Calculated properties

Within r2SCAN-D4//ωB97X-D3(BJ), the gas-phase reaction MoO2Br2 + Si(OH)(OSiH3)3 → MoO2(OH)Br + SiBr(OSiH3)3 (second reactant: a molecular model of a lone silanol; surface modeled: silica) (remark: not checked against measurements) is found to have a 298 K activation enthalpy for the singlet channel measured from the separated-reactant asymptote of 81.4 kJ mol⁻¹.
the homogeneous gas reaction MoO<sub>2</sub>Br<sub>2</sub> + CH<sub>3</sub> → MoO<sub>2</sub>Br + CH<sub>3</sub>Br (abstraction route) was studied in CCSD(T)//ωB97X-D3(BJ) (remark: the same calculation in ωB97M-V missed its lab check on activation energies; the saddle lies below the separated products; its basis overbinds saddles with such heavy atoms, so the barrier is probably too low), where its enthalpy barrier at 298 K with respect to the free reactants on the doublet potential energy surface equals 50.0 kJ mol⁻¹.
the gas-phase reaction Ru(tmm)(CO)2 + C6H5OH → RuH(OC6H5)(tmm)(CO)2 (second reactant: a molecular model of a phenolic hydroxyl; surface modeled: an oxidised carbon mask, or a resist; tmm: trimethylenemethane) was studied in ωB97M-V//ωB97X-D3(BJ) (remark: not checked against measurements), where its activation enthalpy at 298 K relative to the separated reactants on the triplet surface equals 237.2 kJ mol⁻¹.
Within r2SCAN-D4//PBE0-D3(BJ), the gas-phase reaction Ge2H6 → GeH(GeH3) + H2 (remark: the same calculation in ωB97M-V missed its lab check) is found to have a H<sub>TS</sub> − H<sub>reactants</sub> at 298 K, single step of 175.2 kJ mol⁻¹.
Within CCSD(T)//ωB97X-D3(BJ), the reaction Al(CH<sub>3</sub>)<sub>2</sub>Cl(g) + Si<sub>2</sub>H<sub>6</sub>(g) → Al(SiH<sub>3</sub>)(CH<sub>3</sub>)<sub>2</sub>(g) + SiH<sub>3</sub>Cl(g) (remark: not checked against measurements) is found to have a 298 K activation enthalpy for the singlet channel measured from the separated-reactant asymptote of 152.7 kJ mol⁻¹.
the gas-phase reaction PH3 + H2O → PH2(OH) + H2 was studied in r2SCAN-D4//PBE0-D3(BJ) (remark: not checked against measurements; the barrier from the reactants' complex may be much higher), where its enthalpy of activation at 298 K (one step, relative to separated reactants) equals 255.5 kJ mol⁻¹.
Within r2SCAN-D4//PBE0-D3(BJ), the gas-phase reaction GeH3(tBu) → GeH4 + Me2C=CH2 (remark: not checked against measurements) is found to have a H<sub>TS</sub> − H<sub>reactants</sub> at 298 K, single step of 375.5 kJ mol⁻¹.
Within ωB97M(2)//PBE0-D3(BJ), the gas-phase reaction BCl2(NEt2) → BCl2(NHEt) + C2H4 (remark: not checked against measurements) is found to have a H<sub>TS</sub> − H<sub>reactants</sub> at 298 K, single step of 347.6 kJ mol⁻¹.
Within ωB97M-V//ωB97X-D3(BJ), the gas-phase conversion of TiBr<sub>4</sub> to Ti(CH<sub>3</sub>O)Br<sub>3</sub> via protonolysis by CH<sub>3</sub>OH with release of HBr (remark: this method missed its lab check on activation energies) is found to have a 298 K activation enthalpy for the singlet channel measured from the separated-reactant asymptote of 21.1 kJ mol⁻¹.
the gas-phase reaction AlH2(EtCp) → AlH2(CH3) + cyclo[C(CH2)CHCHCHCH] was studied in ωB97M-V//PBE0-D3(BJ) (remark: this method missed its lab check on main-group barriers; a bond opens before this saddle, over an unknown barrier), where its transition-state enthalpy relative to reactants at 298 K, one step equals 213.7 kJ mol⁻¹.
Within PBE0-D3(BJ), the gas-phase reaction Sc(OtBu)3 + NH3 → Sc(NH2)(OtBu)2 + tBuOH (remark: not checked against measurements; the saddle lies below the separated products; the reactants first form a complex; the barrier from the reactants' complex may be much higher) is found to have an enthalpy of activation at 298 K (one step, relative to separated reactants) of -37.4 kJ mol⁻¹ and an entropy change from separated reactants to the transition state of one step (298 K, 1 bar) of -187 J/(mol K).
Within PW6B95-D3(BJ)//ωB97X-D3(BJ), the gas-phase abstraction Ru(EtCp)2 + OH → Ru(cyclo[C(CHCH3)CHCHCHCH])(EtCp) + H2O (remark: the same calculation in ωB97M-V missed its lab check on activation energies) is found to have an enthalpy barrier at 298 K with respect to the free reactants on the doublet potential energy surface of -27.7 kJ mol⁻¹.